Calculated properties

With MACE-MPA-0 (machine-learned potential), we obtain for Au2S3 (Fdd2, no. 43) an average volume per atom of 22.3 A^3/atom. With r²SCAN, we obtain for HfVN2 (11-20) (P-6m2, no. 187) (3.6 Å thick film) (remark: doubtful: it includes the strain energy of another functional's geometry) a surface energy of 1.45 J/m². With GGA-PBEsol, we obtain for the Ge_In defect (next to 3 As and 1 P) in CuPt-ordered In2PAs (1/14 substitution) a substitution energy of 0.96 eV. With GGA-PBE, we obtain for ZrSiS (100) (P4/nmm, no. 129) (16.0 Å thick film) an electron work function of 4.55 eV. With GGA-PBE, we obtain for the Pb_Li defect (site 1 of 2) in Li2TaNbO6 (R3, no. 146) (1/8 substitution) a calculated widest DOS gap near the Fermi level EF of 2.067 eV and a calculated E_LUMO − E_HOMO of 0.000 eV. With GGA-PBE, we obtain for HfZrN2 (10-10) (R-3m, no. 166) (4.6 Å thick film) (remark: doubtful: it includes the strain energy of another functional's geometry) a surface energy of 2.65 J/m². Calculations on Ta2N2SeS (P4mm, no. 99) with r²SCAN yield a compression modulus of 206 GPa. With GGA-PBEsol, we obtain for MoP2 (100) (C2/m, no. 12) (14.9 Å thick film) a DOS within ~0.2 eV of EF of 0.354 states/eV per atom. Calculations on the neutral V_N defect (site 5 of 6) in InAlBN3 (Cm, no. 8) (simulation box of 36 atoms) with GGA-PBEsol yield a calculated widest DOS gap near the Fermi level EF of 0.325 eV and a calculated E_LUMO − E_HOMO of 0.069 eV. Calculations on Zn3CdTeSe3 (R3m, no. 160) with HSE06@PBE yield a calculated band gap Eg of 1.67 eV. Calculations on the (10-10) surface of AuCuSn2 (P-3m1) (11.0 Å film) with GGA-PBEsol yield an electron work function of 4.41 eV. With GGA-PBEsol, we obtain for scheelite-type RbTcO4 (001) (9.8 Å thick film) a mean nearest-neighbour (NN) spacing of 1.911 angstrom, a geometric slab thickness excluding atomic radii of 8.423 angstrom and a minimum nearest-neighbour distance of 1.706 angstrom. Calculations on MgCdO2 (P4/mmm, no. 123) with GGA-PBEsol (remark: doubtful) yield a ΔE_mix vs. Fm-3m CdO and Fm-3m MgO of 137.7 meV/atom. Calculations on the As_Se defect (site 2 of 2) in In4TeSe2S (P3m1, no. 156) (25% As-doped) with PBEsol+D3 (remark: doubtful) yield a cell spin magnetic moment of 0.129 μB and a maximum atom-resolved spin moment of 0.056 μB. With GGA-PBE, we obtain for the neutral V_C defect (site 3 of 5) in HfTa3WC5 (Cm, no. 8) (simulation box of 30 atoms) an avg. 1NN radial relaxation around the defect (+ outward, − inward) of 0.095 angstrom and a largest host-atom relaxation distance of 0.110 angstrom. With r²SCAN+rVV10, we obtain for Sn2GeSi (P3m1, no. 156) a DOS within ~0.4 eV of EF of 0.220 states/eV per atom. With EAM (force field), we obtain for Fe3Co2Pt (P2/m, no. 10) a lowest zone-centre optic mode frequency (negative when imaginary) of 72.05 cm⁻¹. With r²SCAN, we obtain for RbCuTe (P4/nmm, no. 129) (remark: doubtful: it includes the strain energy of another functional's geometry) a formation energy from the elements of -0.60 eV per atom. Calculations on the Sb_Si defect in zinc blende SiGe (1/16 substitution) with GGA-PBEsol yield a length of lattice vector a of 5.584 angstrom, an average of the 4 shortest interatomic distances from the doping site of 2.630 angstrom and a change in average atomic volume of 1.470 %. With GGA-PBEsol, we obtain for In2CTe (11-20) (R3m, no. 160) (7.9 Å thick film) an electron affinity (EA) of 4.20 eV. Calculations on the (100) surface of Mg3H2Cl4 (I4/mmm) (7.3 Å film) with PBE+D3 yield an electron affinity (EA) of 3.13 eV. Calculations on the As_Se defect (next to 3 Cd and 1 Zn) in CdZnSe2 (P3m1, no. 156) (1/18 substitution) with HSE yield a cell spin magnetic moment of 1 μB and a maximum atom-resolved spin moment of 0.250 μB. As measured, CaZrO3 (Pnma) has a = 4.02 Å (perovskite, on the paper's own axes) and a density of 4.621 g/cm³ (perovskite type, X-ray cell volume). With GGA-PBE, we obtain for orthorhombic CaZrO3 (Pnma, no. 62) a length of lattice vector a of 5.803 angstrom, a cell length b of 8.068 angstrom, a lattice constant c of 5.615 angstrom, a ρ of 4.530 g/cm^3, a mean nearest-neighbour (NN) spacing of 2.156 angstrom and a minimum nearest-neighbour distance of 2.107 angstrom. With LDA, we obtain for the (001) surface of beta-Li2SO4 (P21/c) (8.0 Å film) an ionization potential (IP) of 7.26 eV. Calculations on SnSi3Ge4 (P-43m, no. 215) with GGA-PBEsol yield a formation energy from the elements of 0.07 eV per atom. With r²SCAN, we obtain for Zr2Ir (101) (I4/mcm, no. 140) (10.6 Å thick film) an electron work function of 3.75 eV. In the lab, ZnTe (F-43m) shows a band gap of 2.3 eV (bulk). Calculations on ZnTe (F-43m) with HSEsol yield a calculated direct gap Eg,dir of 1.895 eV. Calculations on TaW2 (001) (Fmmm, no. 69) (13.6 Å thick film) with GGA-PBEsol yield a DOS within ~0.2 eV of EF of 0.628 states/eV per atom. With r²SCAN, we obtain for fcc Ti (001) (6.1 Å thick film) a DOS within ~0.2 eV of EF of 2.201 states/eV per atom. With PET-OMat-S (machine-learned potential), we obtain for Al4P3N (P-43m, no. 215) an average volume per atom of 17.7 A^3/atom. With LDA, we obtain for the (11-20) surface of In3Ga2P3As2 (R3m) (4.1 Å film) an electron affinity (EA) of 3.85 eV. Calculations on AlCo (11-20) (P-6m2, no. 187) (6.8 Å thick film) with MEAM (force field) yield a surface energy of 1.97 J/m².